* layered hexagonal (held flat) GaN with Zn on 8.33% of the cation sites and Zr on 8.33% of the cation sites, clamped to the wurtzite phase's (0001) plane at -2% biaxial strain, one quasi-random Ga40Zn4Zr4N48 cell: HSE06 on r2SCAN+rVV10 geometries (remark: not checked against measurements) top of the valence band relative to that in the wurtzite film after aligning at the anion sites 0.07 eV, E_CBM − E_CBM(wurtzite film), aligned at the anions -0.04 eV
* planar-constrained hexagonal h-AlN with 16.7% of the cations replaced by Zn and 16.7% by Si, in-plane lattice fixed to that of wurtzite (0001) at 0% biaxial strain, one Al32Zn8Si8N48 special quasirandom structure: HSE06 on r2SCAN+rVV10 geometries (remark: not checked against measurements) top of the valence band relative to that in the wurtzite film after aligning at the anion sites 0.47 eV, E_CBM − E_CBM(wurtzite film), aligned at the anions 0.46 eV